Ti3Te [Pm-3n]
functional: MS-PBEl
V/N: 17.4 A^3/atom

C4H12F4O2Se2Pb2 [P-1], P = 4.5 GPa
functional: HSE06
remark: doubtful
CBM effective mass: 0.84 m_e